Calculated properties

With PBEsol, we obtain for a neutral Zr vacancy (next to 5 N and 2 O) in Zr5N5O2 (C2/m) (36-atom cell) a D(E) averaged from about 0.4 eV below to about 0.4 eV above E$_F$ of 0.176 states/eV per atom.